{"formula": "ScAl₂CON", "sg": "R3̄m, no. 166", "xc": "DFT (r2SCAN)", "theoretical density [g cm⁻³]": 3.51, "E_hull (compound itself excluded from the hull) [meV atom⁻¹]": 24, "E_coh per atom [eV per atom]": 6.22}
{"formula": "Cu₂ZnSiTe₂Se₂", "sg": "P1, no. 1", "xc": "r2SCAN+rVV10", "theoretical density [g cm⁻³]": 5.62, "E_hull (compound itself excluded from the hull) [meV atom⁻¹]": 32, "E_coh per atom [eV per atom]": 3.48}
{"formula": "Sr₂MgP₂", "sg": "Cmc2₁, no. 36", "xc": "r2SCAN+rVV10", "theoretical density [g cm⁻³]": 3.26, "E_hull (compound itself excluded from the hull) [meV atom⁻¹]": -26, "E_coh per atom [eV per atom]": 3.80}
{"formula": "MgFePt₆", "sg": "Fm3̄m, no. 225", "xc": "DFT (r2SCAN)", "theoretical density [g cm⁻³]": 17.47, "E_hull (compound itself excluded from the hull) [meV atom⁻¹]": -6, "E_coh per atom [eV per atom]": 5.53, "total density of states (TDOS) at EF [per eV per atom]": 0.76}